DFT results

## Ti(NMe2)4 adsorbed on fluorinated β-Ga2O3(010), with 2.9 terminal F and 8.7 bridging F per nm², coverage 0.73 × 10¹⁴ cm⁻², molecular state
r2SCAN+rVV10 results
remark: not checked against measurements; the surface is metastable, as it has a lower form
adsorption energy (negative if bound): -3.68 eV

## HCOOH/GaN(0001) with OH and H$_2$O on the top-layer Ga atoms in a 3:1 ratio, coverage 0.95 × 10¹⁴ cm⁻², molecular state
ωB97M-V//r2SCAN+rVV10 results
remark: not checked against measurements; the slab has an unscreened polarization field; the surface is metastable, as it has a lower form
adsorption energy (negative if bound): -0.72 eV

## SiH$_3$Cl on Si-terminated NiSi$_2$(111) with 9.5 Cl atoms per nm² preadsorbed, 1.15 nm² surface supercell
RPBE//rev-vdW-DF2 results
remark: the same calculation in rev-vdW-DF2 missed its lab check on clean surfaces; the surface itself rearranges
adsorption energy (negative if bound): 0.12 eV
change in adsorption energy from the clean surface (positive if weaker): -0.02 eV

## atomic chlorine on the silicon-terminated (112) face of tetragonal WSi$_2$ precovered with fluorine at 16.9 atoms/nm², 1.24 nm² surface supercell
rev-vdW-DF2 results
remark: this method missed its lab check on clean surfaces; the surface itself rearranges; the layer rearranges into a higher form than its reference, and a lower one may exist; the layer has a lower arrangement that the search missed; may include a further rebuilding of the surface
adsorption energy (negative if bound): -2.67 eV
change in adsorption energy from the clean surface (positive if weaker): 1.15 eV

## C2H5SH* on an otherwise adsorbate-free Cu(110) facet, coverage 0.93 × 10¹⁴ cm⁻², molecular state
vdW-DF2 results
remark: the same calculation in r2SCAN+rVV10 missed its lab check
adsorption energy (negative if bound): -0.65 eV

## atomic N adsorbed on bare zinc-blende ZnS(110), θ = 0.82 nm⁻²
RPBE-D3//r2SCAN+rVV10 results
remark: the same calculation in r2SCAN+rVV10 missed its lab check; a bond of the surface opens
adsorption energy (negative if bound): -2.25 eV
adsorption energy (against half a free N2 molecule): 2.81 eV

## SiH$_2$I$_2$ adsorbed on Si-terminated IrSi(011) (axes b < a < c) carrying 5.1 preadsorbed F per nm², 1.57 nm² surface supercell
RPBE//rev-vdW-DF2 results
remark: the same calculation in rev-vdW-DF2 missed its lab check on clean surfaces; it may split as it lands
adsorption energy (negative if bound): 0.57 eV

## SiH$_3$CH$_3$* on Ni/Si-terminated NiSi(111) precovered with 2.6 PF$_3$/nm², 1.16 nm² surface supercell
r2SCAN+rVV10//rev-vdW-DF2 results
remark: the same calculation in rev-vdW-DF2 missed its lab check on clean surfaces
adsorption energy (negative if bound): -0.44 eV
change in adsorption energy from the clean surface (positive if weaker): -0.02 eV

## ZnEt2 adsorbed on bare GaSb(110), coverage 0.63 per nm², intact
RPBE-D3//r2SCAN+rVV10 results
remark: the same calculation in r2SCAN+rVV10 missed its lab check; at best metastable, as a reacted form is lower in r2SCAN+rVV10
adsorption energy (negative if bound): -0.68 eV

## N$_2$ on Cl-precovered Mo(110) (8.9 Cl/nm²), 1.12 nm² surface supercell
r2SCAN+rVV10//rev-vdW-DF2 results
remark: the same calculation in rev-vdW-DF2 missed its lab check on clean surfaces
adsorption energy (negative if bound): -0.13 eV

## diethylzinc on clean Ru(10-10), coverage 1.09 × 10¹⁴ cm⁻², molecular state
r2SCAN+rVV10 results
remark: this method missed its lab check; at best metastable, as a reacted form is lower in r2SCAN+rVV10
adsorption energy (negative if bound): -3.07 eV

## Al(CH3)2Cl adsorbed on Al-terminated γ-TiAl(110) precovered with 8.8 CH3 per nm², 1.37 nm² cell
rev-vdW-DF2 results
remark: this method missed its lab check on clean surfaces; the surface itself rearranges; the layer rearranges into a lower form than its reference; an adsorbed state may be short-lived; the layer has a lower arrangement that the search missed; the search may have missed a lower arrangement of the layer; may include a further rebuilding of the surface; the layer is metastable
adsorption energy (negative if bound): -0.34 eV

## HCOOH on Rh(111) with 1.3 hfac nm⁻² preadsorbed, 1.57 nm² cell, hfac: hexafluoroacetylacetonate
optB88-vdW//rev-vdW-DF2 results
remark: the same calculation in rev-vdW-DF2 missed its lab check on clean surfaces
adsorption energy (negative if bound): -0.96 eV

## Al(N(CH3)2)3 adsorbed on Al-terminated RuAl(100) precovered with 16.1 O per nm², 1.61 nm² surface supercell
rev-vdW-DF2 results
remark: this method missed its lab check on clean surfaces; the surface itself rearranges; the layer rearranges into a lower form than its reference; may include a further rebuilding of the surface
adsorption energy (negative if bound): -3.35 eV
change in adsorption energy from the clean surface (positive if weaker): -0.39 eV

## Al(N(CH3)2)3 adsorbed on Al/Sc-terminated Al3Sc(111) precovered with 2.0 (MeCp) per nm², 2.03 nm² cell
optB88-vdW//rev-vdW-DF2 results
remark: the same calculation in rev-vdW-DF2 missed its lab check on clean surfaces; the surface itself rearranges
adsorption energy (negative if bound): -1.74 eV
change in adsorption energy from the clean surface (positive if weaker): 0.40 eV

## atomic I adsorbed on Ir(111) precovered with 7.8 CO per nm², 1.03 nm² cell
RPBE//rev-vdW-DF2 results
remark: the same calculation in rev-vdW-DF2 missed its lab check on clean surfaces; the layer rearranges into a higher form than its reference, and a lower one may exist
adsorption energy (negative if bound): -1.62 eV
change in adsorption energy from the clean surface (positive if weaker): 0.75 eV

## MoCl5 adsorbed on Si-terminated Mo3Si(110) precovered with 14.8 H per nm², 1.35 nm² cell
r2SCAN+rVV10//rev-vdW-DF2 results
remark: the same calculation in rev-vdW-DF2 missed its lab check on clean surfaces; the layer rearranges into a higher form than its reference, and a lower one may exist
adsorption energy (negative if bound): -3.60 eV

## RuO4 adsorbed on α-cristobalite SiO2(101) with 4.9 F per nm², coverage 0.61 per nm², intact
RPA+rSE@PBEsol//r2SCAN+rVV10 results
remark: not checked against measurements
adsorption energy (negative if bound): -0.35 eV

## acetone adsorbed on Si(111), with one H on each top Si atom, coverage 0.87 × 10¹⁴ cm⁻², molecular state
HSE06-D3//r2SCAN+rVV10 results
remark: not checked against measurements; at best metastable, as a reacted form is lower in r2SCAN+rVV10
adsorption energy (negative if bound): -0.29 eV

## N2 adsorbed on bare Pt(111), coverage 0.94 per nm², intact
rev-vdW-DF2 results
remark: the same calculation in r2SCAN+rVV10 missed its lab check
adsorption energy (negative if bound): -0.28 eV

## SiH$_3$(NiPr$_2$) on the chlorinated monoclinic HfO$_2$(-111) slab, terminal Cl at 2.3 nm⁻² and bridging Cl at 6.9 nm⁻², coverage 0.76 × 10¹⁴ cm⁻², molecular state
HSE06-D3//r2SCAN+rVV10 results
remark: not checked against measurements
adsorption energy (negative if bound): -0.63 eV

## HCN* on Al/Co-terminated CoAl(110) precovered with 3.3 AlCl/nm², 0.91 nm² surface supercell
rev-vdW-DF2 results
remark: this method missed its lab check on clean surfaces
adsorption energy (negative if bound): -2.54 eV
change in adsorption energy from the clean surface (positive if weaker): -0.25 eV

## SiHCl$_3$ on CH$_3$-covered C54 TiSi$_2$(111) (Si-terminated, initially 8.8 CH$_3$/nm²), 1.36 nm² surface supercell
optB88-vdW//rev-vdW-DF2 results
remark: the same calculation in rev-vdW-DF2 missed its lab check on clean surfaces; the surface itself rearranges; may include a further rebuilding of the surface
adsorption energy (negative if bound): -0.51 eV

## Ru(EtCp)2 adsorbed on bare hexagonal La2O3(0001), coverage 0.83 × 10¹⁴ cm⁻², molecular state
ωB97M-V//r2SCAN+rVV10 results
remark: not checked against measurements
adsorption energy (negative if bound): -1.05 eV

## Zr(NEtMe)4 adsorbed on bare TiN(111), ending in Ti, coverage 0.68 per nm², intact
rev-vdW-DF2 results
remark: the same calculation in r2SCAN+rVV10 missed its lab check; may include a change of the slab's magnetic state; at best metastable, as a reacted form is lower in r2SCAN+rVV10
adsorption energy (negative if bound): -3.41 eV

## CoCp(CO)2 adsorbed on Co/Si-terminated CoSi(100) precovered with 15.4 H per nm², 1.56 nm² surface supercell
rev-vdW-DF2 results
remark: this method missed its lab check on clean surfaces
adsorption energy (negative if bound): -1.46 eV
change in adsorption energy from the clean surface (positive if weaker): 0.76 eV

## GeH4 adsorbed on fluorinated bixbyite Y2O3(111), with 3.1 bridging F per nm², coverage 0.52 per nm², intact
RPBE-D3//r2SCAN+rVV10 results
remark: not checked against measurements
adsorption energy (negative if bound): -0.45 eV

## MoO2Br2 adsorbed on Mo/Si-terminated tetragonal MoSi2(110)
r2SCAN+rVV10//rev-vdW-DF2 results
remark: the same calculation in rev-vdW-DF2 missed its lab check
adsorption energy (negative if bound): -4.21 eV
formation energy (against Mo(s), HBr(g), H2O(g) and H2(g)): -4.67 eV

## Co(CO)$_4$ adsorbate on the Si termination of CoSi$_2$(111) with an existing N(CH$_3$)$_2$ adlayer (2.7 N(CH$_3$)$_2$ nm⁻²), 1.12 nm² surface supercell
r2SCAN+rVV10//rev-vdW-DF2 results
remark: the same calculation in rev-vdW-DF2 missed its lab check on clean surfaces
adsorption energy (negative if bound): -2.12 eV
change in adsorption energy from the clean surface (positive if weaker): -0.05 eV

## hexafluorobutadiene adsorbed on fluorinated rutile TiO2(110), with 5.2 terminal F and 5.2 bridging F per nm², coverage 0.87 × 10¹⁴ cm⁻², molecular state
r2SCAN+rVV10 results
remark: not checked against measurements; the gap nearly closes, so it's sensitive to the cell and method; depends on the slab's thickness; the surface is metastable, as it has a lower form
adsorption energy (negative if bound): -0.55 eV

## MoO2Cl2 adsorbed on AlN(10-10), with one NH2 on each top Al and one H on each top N, coverage 1.08 per nm², intact
rev-vdW-DF2//r2SCAN+rVV10 results
remark: not checked against measurements
adsorption energy (negative if bound): -1.36 eV

## NH$_2$ on hydroxyl-covered α-Al$_2$O$_3$ (1-102) with μ1-OH and bridging OH densities of 4.1 and 4.1 nm⁻², respectively, coverage 0.82 × 10¹⁴ cm⁻², molecular state
rev-vdW-DF2//r2SCAN+rVV10 results
remark: not checked against measurements
adsorption energy (negative if bound): -1.69 eV